| compound | space group | case | functional | remark | result |
|---|---|---|---|---|---|
| tungstia | #14 | P at an interstitial site | r2SCAN with HSE06 band edges | a lower state may be missing; a charge may not be stable; an unsure finite-size correction; the host's gap is unsure | (+5/+3) level relative to the valence band maximum 2.53 eV; (+5/+3) level's depth below the conduction band minimum 0.57 eV |
| LiNbO3-type lithium metatantalate | - | Cl at an interstitial site | DD-RSH-CAM | a lower state may be missing; the guest may have taken a host atom's site; this method missed its lab check | (+3/+1) level relative to the valence band maximum 2.64 eV; (+3/+1) level's depth below the conduction band minimum 3.98 eV; (+1/-1) level relative to the valence band maximum 3.48 eV; (+1/-1) level's depth below the conduction band minimum 3.14 eV |
| beta-Si3N4 | P63/m | S on N's site, on the N site with 3 Si neighbours at a mean 1.73 Å, net spin 1 μB at charge 0 and 0 μB at charge -1 | DFT (r2SCAN) | one charge is never the lowest (negative U); this method missed its lab check | (0/-1) level relative to the valence band maximum 3.10 eV; (0/-1) level's depth below the conduction band minimum 1.89 eV |
| hexagonal lanthanum sesquioxide | - | substitutional Ru on the La site | hybrid DFT (HSE06) | less sure for a partly filled d or f shell; r2SCAN misplaces the host's 4f levels; the host's gap may be too narrow | (-1/-2) level relative to the valence band maximum 3.80 eV; (-1/-2) level's depth below the conduction band minimum 1.47 eV; (-2/-3) level relative to the valence band maximum 4.24 eV; (-2/-3) level's depth below the conduction band minimum 1.04 eV |